Simulation summary

r²SCAN+rVV10 gives Si(100)-(2×1) with one H on each dimer atom and adsorbed NbCl5 (coverage 0.85 × 10¹⁴ cm⁻², molecular state) a deformation energy of the surface of 0.07 eV, a deformation energy of the adsorbate of 0.16 eV, an interaction energy of the deformed adsorbate and surface of -0.96 eV, a nonlocal dispersion term of the adsorption energy of -0.44 eV, a zero-point energy change on adsorption of 0.01 eV and a highest harmonic wavenumber of the adsorbate of 426 cm-1.